Calculated properties

crystal, system, theory, remark, e²qQ/h (⁹¹Zr) [MHz]
monoclinic ZrO₂, "point defect Nb(Zr), charge -1, spin 1, about C1 symmetry, nucleus: Zr with 7 O at 2.07 to 2.26 Å, 3.43 Å from the atom with the most spin", PBEsol on HSE06 geometries, not checked against measurements, -20.8